Simulation summary

1. bixbyite diindium trioxide, indium-site iridium ($\mathrm{Ir_{In}}$), charge +3, spin 3/2, on the In site with 6 O at a mean 2.18 Å, about S6 symmetry, nucleus: Ir with 6 O at 1.93 Å, part of the defect and with the most spin: PBEsol on HSE06 geometries (remark: transition-metal guests' couplings missed their lab check; the orbital term is left out, and may be large; the isotropic part lacks core polarization) anisotropic ¹⁹³Ir hyperfine constant b (A∥ = a + 2b) 0.34 MHz